First-principles data

SiC (space group F-43m, cubic), Mg_Si at the Si core of the 30° Shockley partial dislocation, Burgers vector 1/6⟨112⟩, line along ⟨110⟩, glide plane (111), core structure: glide set, with its core atoms paired along the line, one defect per 12.3 Å of line
functional: DFT (r2SCAN)
nearest-neighbour distance of Mg in the bulk, charge state -1: 2.06 Å
Lowdin charge of Mg, bulk defect in charge state -1: 1.55 e
Hirshfeld moment on the Mg atom in the bulk crystal (q = -1): 0.06 Bohr magnetons